First-principles data

crystal; theory; remark; formation energy taking Sc(s), CH₄(g), HI(g) and H₂(g) as the reference states [eV]
Sc(C₂H₄)I₂ on Al/Sc-terminated Al₃Sc(111); RPBE//rev-vdW-DF2; the same calculation in rev-vdW-DF2 missed its lab check; -2.13